Computed values

Compound	Symmetry	Theory	Polaron effective mass mp* (holes) [m0]
alpha-O4SiZn2	-	r2SCAN	22
orthorhombic InO4V	-	r2SCAN	3.3
ordered CdSnSb0.5P1.5	#5	r2SCAN+rVV10 and r2SCAN	0.28
Ba2BiCa2SbSe	#107	r2SCAN+rVV10 and r2SCAN	0.94
AlGaTe3	#9	r2SCAN+rVV10 and r2SCAN	0.49
Ag2IF·H2O	P21	r2SCAN+rVV10 and r2SCAN	1.9
MgAgAs-type HfNiSn	-	r2SCAN	0.74
NaNbS6	#9	r2SCAN	5.1
BLi3S3	#62	r2SCAN	3.2
AlBiMg2O6	#146	r2SCAN	14
Ag2SiTe4Zn	#82	r2SCAN+rVV10 and r2SCAN	0.34
CdCu2S2Se2Si	#5	r2SCAN	1.0